{"compound": "VS2", "space_group": "P-3m1", "method": "DFT-HSE06", "computed band gap [eV]": 0.00}
{"compound": "monoclinic Ti2SnS4Te2", "space_group": "Cm, No. 8", "method": "r2SCAN+rVV10", "DOS near E_F (about ±0.2 eV) [states/eV per atom]": 0.244}
{"compound": "rhombohedral CsNa2Bi", "space_group": "R3m, No. 160", "method": "SevenNet-0 (machine-learned potential)", "wavenumber of the lowest-lying optical phonon at the Brillouin zone centre (negative if imaginary) [cm-1]": 42.88}
{"compound": "α-magnesium pyrovanadate", "space_group": "P2_1/c, No. 14", "system": "uniaxial [010] strain of -3%, laterally clamped", "method": "DFT-HSE06", "computed band gap [eV]": 4.95}
{"compound": "Y2Cu2In", "space_group": "P4/mbm", "system": "+2.4% uniaxial strain along [110], other dimensions held", "method": "optB88-vdW", "computed band gap [eV]": 0.00}
{"compound": "orthorhombic Ni2SbAsO8", "space_group": "Imm2, No. 44", "method": "r2SCAN+rVV10", "remark": "doubtful: it includes the strain energy of another functional's geometry", "E_f [eV per atom]": -1.32}
{"compound": "tetragonal Cu5Al4", "space_group": "I4/mmm, No. 139", "system": "-2% uniaxial deformation along [100]", "method": "DFT-r2SCAN", "V/N [Å³/atom]": 12.8}
{"compound": "monoclinic Ag4SeF2", "space_group": "P2/m, No. 10", "method": "vdW-DF-cx", "DOS near E_F (about ±0.2 eV) [states/eV per atom]": 0.143, "structural energy difference relative to the I4/mmm form [meV/atom]": -176.4}
{"compound": "Ta4IrPt3Al4", "space_group": "Amm2", "system": "at 10 GPa", "method": "DFT-r2SCAN", "a-axis lattice constant [Å]": 7.934, "cell parameter along the b axis [Å]": 5.138, "unit-cell edge length c [Å]": 8.864, "theoretical density [g/cm3]": 14.79, "mean nearest-neighbor separation [Å]": 2.587, "average distance from the Pt site to its first coordination shell [Å]": 2.681}
{"compound": "tetragonal ScNbO4 (scandium niobate)", "space_group": "P-4m2, No. 115", "system": "cell parameters taken from YNbO4", "method": "TPSS", "directionally averaged hole effective mass (harmonic mean) [m0]": 1.555}
{"compound": "triclinic C14H12N2O4", "space_group": "P-1, No. 2", "system": "under 3 GPa", "method": "sX-LDA", "computed direct band gap [eV]": 3.166}
{"compound": "Zr3Se", "space_group": "Cmcm", "method": "MACE-MPA-0 (machine-learned potential)", "E_f [eV per atom]": -0.70}
{"compound": "orthorhombic SrCuNi2F8", "space_group": "Cmmm, No. 65", "method": "DFT-HSE06", "computed band gap [eV]": 4.31}
{"compound": "Ag3InSe2", "space_group": "R32", "method": "SevenNet-l3i5 (machine-learned potential)", "E_f [eV per atom]": -0.05}
{"compound": "tetragonal Hf8In", "space_group": "I4/mmm, No. 139", "method": "mBEEF", "DOS near E_F (about ±0.2 eV) [states/eV per atom]": 0.993}
{"compound": "monoclinic Rh2FeSe6", "space_group": "C2/m, No. 12", "method": "DFT-PBEsol", "mean Fe-site bond distance (CN = 6) [Å]": 2.365}
{"compound": "C4H10Br2CuN10", "space_group": "P-1", "system": "at 4 GPa", "method": "rVV10", "remark": "without LO-TO splitting", "highest phonon wavenumber at q = 0 (without LO–TO splitting) [cm-1]": 3326}
{"compound": "trigonal ordered In1.5Al0.5NAs", "space_group": "P3m1, No. 156", "method": "DFT-HSE06", "E_f [eV per atom]": 0.02}
{"compound": "rhombohedral RbSbTe2", "space_group": "R3m, No. 160", "method": "PET-OMat-S (machine-learned potential)", "V/N [Å³/atom]": 38.6}
{"compound": "monoclinic Au2CdGeSe3Te", "space_group": "Cm, No. 8", "method": "DFT-HSE06", "computed direct band gap [eV]": 0.363}
{"compound": "NaSbV4O12", "space_group": "P-1", "system": "+3% biaxial strain in the (001) plane, other dimensions held", "method": "vdW-DF-cx", "m_e* [m0]": 2.94}
{"compound": "half-Heusler TiNiGe", "system": "+2.4% uniaxial deformation along [111]", "method": "DFT-PBEsol", "m_e* [m0]": 0.89}
{"compound": "tetragonal K5CuO2Te", "space_group": "P4/mmm, No. 123", "method": "DFT-r2SCAN", "V/N [Å³/atom]": 28.8}
{"compound": "BiGaSO6", "space_group": "P312", "method": "PET-OMAD-S+D3(BJ) (machine-learned potential)", "remark": "without LO-TO splitting", "highest phonon wavenumber at q = 0 (without LO–TO splitting) [cm-1]": 742}
{"compound": "rhombohedral ordered Zr0.25Ti0.75S2", "space_group": "R-3m, No. 166", "method": "r2SCAN+D3(BJ)", "directionally averaged hole effective mass (harmonic mean) [m0]": 0.267}
{"compound": "monoclinic Ti3Si4Ge2", "space_group": "C2, No. 5", "method": "PET-OMAD-S (machine-learned potential)", "E_f [eV per atom]": -0.59}
{"compound": "orthorhombic ScRhGa", "space_group": "Pnma, No. 62", "method": "DFT-HSE06", "computed band gap [eV]": 0.00}
{"compound": "triclinic C8H26Al2N4", "space_group": "P-1, No. 2", "system": "under 3 GPa", "method": "DSH", "computed band gap [eV]": 6.97}
{"compound": "cubic Ir7Sn", "space_group": "Fm-3m, No. 225", "method": "GFN1-xTB (tight binding)", "VRH shear modulus G [GPa]": 130.4, "modulus of elasticity (Hill average) [GPa]": 328.7, "elastic stiffness c11 [GPa]": 369.6, "elastic stiffness c12 [GPa]": 157.5, "elastic stiffness c44 [GPa]": 149.8, "VRH Poisson's ratio": 0.260}
{"compound": "rhombohedral Ag2MnSeO6", "space_group": "R3, No. 146", "method": "DFT-HSE06", "magnetic moment per atom [Bohr magnetons per atom]": 0.30}
{"compound": "ZrTaNi2Au2Al2", "space_group": "P3m1", "method": "DFT-PBEsol", "E_f [eV per atom]": -0.47}
{"compound": "tetragonal ordered PbSnS0.5Te1.5", "space_group": "P4/mmm, No. 123", "method": "PET-OMAD-S (machine-learned potential)", "VRH shear modulus G [GPa]": 21.32, "modulus of elasticity (Hill average) [GPa]": 55.12, "elastic stiffness c11 [GPa]": 72.71, "elastic stiffness c12 [GPa]": 52.77, "elastic stiffness c13 [GPa]": 7.05, "elastic stiffness c33 [GPa]": 119.4}